Calculated properties

At the ωB97M-V without VV10//ωB97X-D3(BJ) level, gaseous Ru(EtCp)Et (name: ethyl(ethylcyclopentadienyl)ruthenium) shows a μ of 0.67 D.

According to ωB97X-D3(BJ), gaseous Pt(C2H5)Cl2I(CO) has a dipole moment μ of 5.00 D.